First-principles data

Ta2N (P-31m), (0001) surface | r2SCAN | work function 4.85 eV
AlOs$_{4}$Nb$_{2}$Sc (P4/mmm, tetragonal), (312) slab | r2SCAN | work function 3.91 eV
GaIr$_{2}$ (P4/mmm, tetragonal), (103) slab | r2SCAN | work function 5.12 eV
NbCr$_{2}$O$_{6}$ (P4$_{2}$/mnm, tetragonal), (211) slab | r2SCAN | work function 5.76 eV
Ga$_{3}$Fe$_{7}$ (C2/m, monoclinic), (310) slab | r2SCAN | work function 4.46 eV
Zr$_{4}$HfN$_{6}$ (C2/m, monoclinic), (131) slab | r2SCAN | work function 2.55 eV
La$_{2}$BaO$_{2}$N (P$\bar{3}$m1, trigonal), (01$\bar{1}$1) slab | r²SCAN+rVV10 | work function 2.46 eV
TiTlTe$_{2}$ (P$\bar{3}$m1, trigonal), (10$\bar{1}$0) slab | r2SCAN | work function 4.31 eV
TlZr$_{2}$ScB$_{5}$ (R$\bar{3}$m, rhombohedral), (0001) slab | r2SCAN | work function 4.42 eV
V3WRe5Al (P4mm), (110) surface | r2SCAN | work function 4.92 eV
CdPt$_{3}$ (Pm$\bar{3}$m, cubic), (111) slab | r2SCAN | work function 5.01 eV
WSi2 (C2/m), (041) surface | PBEsol | work function 4.81 eV; vs measured: WSi2 (I4/mmm): work function = 4.7 eV (approximate mid-value of reported values)